compound; case; functional; remark; principal ²⁹Si hyperfine value (smallest in size) [MHz]; principal ²⁹Si hyperfine value (middle in size) [MHz]; principal ²⁹Si hyperfine value (largest in size) [MHz]
Si; S on a lattice site next to a Ni interstitial defect, charge +1, spin 1/2, about C1 symmetry, nucleus: Si with 4 Si at 2.35 to 2.36 Å, 4.64 Å from the atom with the most spin; DFT-HSE06; the isotropic part lacks core polarization; -33.3; -34.4; -41.9